PBEsol+DMFT at 600 K, paramagnetic run on MnCl2 (I-42d), double counting: following, kelvin: 600 finished: paramagnetic bandgap E_g calculated with DMFT = 5.1 eV, largest PM-state long-lived site magnetic moment along one axis calculated with DMFT = 4.9 μ_B, largest instantaneous local magnetic moment along one axis from DMFT = 4.87 μ_B
PBEsol+DMFT at 600 K, paramagnetic run on CaNiMn2O5 (Pbcm), double counting: following, kelvin: 600 finished: paramagnetic bandgap E_g calculated with DMFT = 2.0 eV, largest PM-state long-lived site magnetic moment along one axis calculated with DMFT = 3.9 μ_B, largest instantaneous local magnetic moment along one axis from DMFT = 3.98 μ_B
PBEsol+DMFT at 600 K, paramagnetic run on ThV2O6 (C2/m), double counting: following, kelvin: 600 finished: paramagnetic bandgap E_g calculated with DMFT = 0.0 eV, largest PM-state long-lived site magnetic moment along one axis calculated with DMFT = 1.0 μ_B, largest instantaneous local magnetic moment along one axis from DMFT = 1.55 μ_B
PBEsol+DMFT at 600 K, paramagnetic run on Cr2SiO4 (Fddd), double counting: following, kelvin: 600 finished: paramagnetic bandgap E_g calculated with DMFT = 2.4 eV, largest PM-state long-lived site magnetic moment along one axis calculated with DMFT = 3.9 μ_B, largest instantaneous local magnetic moment along one axis from DMFT = 3.93 μ_B
PBEsol+DMFT at 600 K, paramagnetic run on CoB2O4 (I-4), kelvin: 600 finished: paramagnetic bandgap E_g calculated with DMFT = 5.9 eV, largest PM-state long-lived site magnetic moment along one axis calculated with DMFT = 2.9 μ_B, largest instantaneous local magnetic moment along one axis from DMFT = 2.90 μ_B
PBEsol+DMFT at 600 K, paramagnetic run on FeNbV2O8 (P2/m), double counting: following, kelvin: 600 finished: paramagnetic bandgap E_g calculated with DMFT = 0.3 eV, largest PM-state long-lived site magnetic moment along one axis calculated with DMFT = 4.6 μ_B, largest instantaneous local magnetic moment along one axis from DMFT = 4.66 μ_B
PBEsol+DMFT at 600 K, paramagnetic run on wolframite-type MnWO4, double counting: following, kelvin: 600 finished: paramagnetic bandgap E_g calculated with DMFT = 2.8 eV, largest PM-state long-lived site magnetic moment along one axis calculated with DMFT = 4.8 μ_B, largest instantaneous local magnetic moment along one axis from DMFT = 4.83 μ_B
PBEsol+DMFT at 600 K, paramagnetic run on perovskite CaFeO3 (Pnma), double counting: following, kelvin: 600 finished: paramagnetic bandgap E_g calculated with DMFT = 0.4 eV, largest PM-state long-lived site magnetic moment along one axis calculated with DMFT = 4.2 μ_B, largest instantaneous local magnetic moment along one axis from DMFT = 4.29 μ_B
PBEsol+DMFT at 600 K, paramagnetic run on Cs2CrO3 (Cmcm), double counting: following, kelvin: 600 finished: paramagnetic bandgap E_g calculated with DMFT = 0.5 eV, largest PM-state long-lived site magnetic moment along one axis calculated with DMFT = 1.8 μ_B, largest instantaneous local magnetic moment along one axis from DMFT = 2.19 μ_B
PBEsol+DMFT at 600 K, paramagnetic run on CrVO3 (R32), double counting: following, kelvin: 600 finished: paramagnetic bandgap E_g calculated with DMFT = 0.8 eV, largest PM-state long-lived site magnetic moment along one axis calculated with DMFT = 2.9 μ_B, largest instantaneous local magnetic moment along one axis from DMFT = 3.03 μ_B
PBEsol+DMFT at 600 K, paramagnetic run on Sr2MnGaO5 (P4/nmm), double counting: following, kelvin: 600 finished: paramagnetic bandgap E_g calculated with DMFT = 1.9 eV, largest PM-state long-lived site magnetic moment along one axis calculated with DMFT = 3.9 μ_B, largest instantaneous local magnetic moment along one axis from DMFT = 3.95 μ_B
PBEsol+DMFT at 600 K, paramagnetic run on CrCl2 (Pnnm), double counting: following, kelvin: 600 finished: paramagnetic bandgap E_g calculated with DMFT = 1.8 eV, largest PM-state long-lived site magnetic moment along one axis calculated with DMFT = 3.9 μ_B